Simulation summary

amorphous In-Ga oxide (In:Ga = 1:5), Ga atom (bonded to 5 O at 1.87 to 1.96 Å), defect-free, quenched sample 3 / HSE06 on r²SCAN geometries (remark: such values missed their lab check; a learned potential made the glass) / ⁷¹Ga quadrupole coupling C_Q (eQV_zz/h) -17.5 MHz
Ga-Zn-O in the amorphous phase (Ga:Zn at. ratio 5:1), Ga atom (bonded to 4 O; 3.69 Å from the defect) at an O vacancy (charge +2; the missing O was bonded to 3 Ga; nearest metals Ga at 1.8 Å, Ga at 2.0 Å, Ga at 2.4 Å, Ga at 3.2 Å and Ga at 3.2 Å) / LAK on r²SCAN geometries (remark: such values missed their lab check; a learned potential made the glass) / ⁷¹Ga quadrupole coupling C_Q (eQV_zz/h) 18.4 MHz
Ga-Zn-O in the amorphous phase (Ga:Zn at. ratio 2:1), Ga atom (bonded to 4 O; 3.61 Å from the defect) at an O vacancy holding one H (charge -1; as H on metal; the missing O was bonded to 2 Ga and 1 Zn; nearest metals Ga at 1.7 Å, Zn at 2.0 Å, Ga at 2.5 Å, Zn at 3.0 Å and Ga at 3.1 Å) / r2SCAN (remark: such values missed their lab check; a learned potential made the glass; metals trap two of the electrons; the sign means little, as η is near 1) / ⁷¹Ga quadrupole coupling C_Q (eQV_zz/h) 10.9 MHz / EFG asymmetry parameter η 0.93
amorphous Ga2O3, Ga atom (bonded to 5 O; to 4 O without the defect; 3.72 Å from the defect) at an O vacancy holding one H (charge +1; as H on metal; the missing O was bonded to 3 Ga; nearest metals Ga at 1.7 Å, Ga at 2.1 Å, Ga at 2.3 Å, Ga at 3.3 Å and Ga at 3.3 Å) / LAK on r²SCAN geometries (remark: such values missed their lab check; a learned potential made the glass) / ⁷¹Ga quadrupole coupling C_Q (eQV_zz/h) -18.1 MHz
amorphous In-Ga-Zn-O (In:Ga:Zn = 1:4:1), Ga atom (neighbours O at 1.87, 1.88, 1.94 and 2.22 Å; H at 1.73 Å; nearest metal Zn at 2.99 Å; 1.73 Å from the defect) at an O vacancy holding two H (charge +2; as one H on metal and a hydroxyl; the missing O was bonded to 1 In, 1 Ga and 1 Zn; nearest metals Ga at 2.0 Å, In at 2.2 Å, Zn at 2.2 Å, Ga at 3.2 Å and Ga at 3.8 Å) / r2SCAN (remark: such values missed their lab check; a learned potential made the glass) / ⁷¹Ga quadrupole coupling C_Q (eQV_zz/h) -20.8 MHz / EFG asymmetry parameter η 0.86
In-Ga-O in the amorphous phase (In:Ga at. ratio 1:2), Ga atom (bonded to 4 O; 3.85 Å from the defect) at interstitial H (charge -1; as H on metal; nearest metals Ga at 1.7 Å, Ga at 1.9 Å, In at 3.3 Å, Ga at 3.4 Å and Ga at 3.4 Å) / r2SCAN (remark: such values missed their lab check; a learned potential made the glass; usually not the lowest form at this charge) / ⁷¹Ga quadrupole coupling C_Q (eQV_zz/h) 22.8 MHz / EFG asymmetry parameter η 0.63
amorphous In-Ga-Zn oxide (In:Ga:Zn = 2:3:1), Ga atom (bonded to 4 O; 3.60 Å from the defect) at interstitial H (charge +1; as a hydroxyl; nearest metals Ga at 2.4 Å, Ga at 2.6 Å, In at 2.7 Å, Ga at 2.8 Å and Ga at 3.0 Å) / HSE06 on r²SCAN geometries (remark: such values missed their lab check; a learned potential made the glass) / ⁷¹Ga quadrupole coupling C_Q (eQV_zz/h) 12.0 MHz